DFT results

[r2SCAN+rVV10] W(110), with half a layer of O in threefold hollows (2×1), etch step *W + *OH + HCl(g) → *W-Cl + H2O(g) (HCl turning OH into H2O; once the site has reacted with 1 HCl), 1.13 nm² cell: equilibrium length of the newly formed W-Cl bond in the optimized product structure = 2.50 Å